Simulation summary

Au on Pd's site in free-standing monolayer PdS2 (pentagonal) / r²SCAN+rVV10 (remark: such values missed their lab check) / (+/0) CTL above the VBM 0.46 eV / (+/0) CTL below the CBM 0.98 eV / CTL (+1/0) w.r.t. vacuum -5.29 eV / (0/-) CTL above the VBM 1.77 eV / (0/-) CTL below the CBM -0.34 eV / CTL (0/-1) w.r.t. vacuum -3.98 eV
one Cu interstitial in organosilicate glass (SiCOH) with one CH3 per Si, lowest-energy site per supercell, averaged over supercells / DFT (r2SCAN) (remark: not checked against measurements; the glass is a bond-switching model; inside a band) / (2+/+) CTL above the VBM -0.35 eV
rhombohedral indium gallium zinc oxide in R3m, #160, calcium substituting for indium (Ca<sub>In</sub>) / DD-RSH-CAM (remark: a lower state may be missing; the carriers may be the host's own; a charge may not be stable; the host's gap may be too wide; this method missed its lab check) / (+/0) CTL above the VBM 1.21 eV / (+/0) CTL below the CBM 3.26 eV
c-boron nitride, ruthenium at an interstitial site (Ru<sub>i</sub>) / DD-RSH-CAM (remark: a lower state may be missing; not converged with the cell's size; less sure for a partly filled d or f shell; this method missed its lab check) / (0/-) CTL above the VBM 5.26 eV / (0/-) CTL below the CBM 1.29 eV / (-/2-) CTL above the VBM 5.86 eV / (-/2-) CTL below the CBM 0.68 eV
single interstitial Bi atom in a-Al<sub>2</sub>O<sub>3</sub>, lowest-energy site per supercell, averaged over supercells / DFT (r2SCAN) (remark: not checked against measurements; a learned potential made the glass) / (3+/+) CTL above the VBM 1.86 eV / (+/0) CTL above the VBM 2.94 eV / (0/-) CTL above the VBM 3.09 eV
monoclinic zirconium dioxide, native oxygen interstitial (O<sub>i</sub>), charge-state-specific ground-state geometry / DD-r²SCAN (remark: not checked against measurements) / (0/2-) CTL above the VBM 2.81 eV / dε(0/-2)/dP, referenced to the VBM -1 meV/GPa / pressure coefficient of E<sub>C</sub> − ε(0/-2) 3 meV/GPa
cubic dysprosia, boron substituting for oxygen (B<sub>O</sub>) / hybrid DFT (HSE06) (remark: the host's gap may be too narrow; 4f levels left out) / (4+/3+) CTL above the VBM 2.74 eV / (4+/3+) CTL below the CBM 2.74 eV / (3+/2+) CTL above the VBM 3.45 eV / (3+/2+) CTL below the CBM 2.02 eV / (2+/0) CTL above the VBM 4.17 eV / (2+/0) CTL below the CBM 1.30 eV
single interstitial Ni atom in a-Al<sub>2</sub>O<sub>3</sub>, lowest-energy site per supercell, averaged over supercells / DD-PBE0 on r²SCAN geometries (remark: not checked against measurements; a learned potential made the glass; this method may prefer other sites; charge or spin leaves the guest in some cells) / (3+/2+) CTL above the VBM 0.99 eV
monoclinic hafnia, calcium substituting for hafnium (Ca<sub>Hf</sub>) / hybrid DFT (HSE06) (remark: the host's gap may be too narrow) / (+/0) CTL above the VBM 0.77 eV / (+/0) CTL below the CBM 4.91 eV / (0/2-) CTL above the VBM 1.20 eV / (0/2-) CTL below the CBM 4.48 eV
γ-indium monoselenide, germanium substituting for selenium (Ge<sub>Se</sub>), lattice site of multiplicity 3 and Wyckoff letter a, bonded to 3 In, bond lengths averaging 2.65 Å / hybrid DFT (HSE06) (remark: a charge may not be stable) / (-/2-) CTL above the VBM 1.11 eV / (-/2-) CTL below the CBM 0.04 eV
rutile SnO2 in P42/mnm, Al on Sn's site / hybrid DFT (HSE06) (remark: a charge may not be stable; the host's gap may be too narrow; not checked against measurements) / (0/-) CTL above the VBM 0.76 eV / (0/-) CTL below the CBM 2.11 eV
β-Ga2O3 in C2/m, interstitial Ni / hybrid DFT (HSE06) (remark: a lower state may be missing; less sure for a partly filled d or f shell; a charge may not be stable; the host's gap may be too narrow; this method missed its lab check) / (3+/2+) CTL above the VBM 0.41 eV / (3+/2+) CTL below the CBM 3.81 eV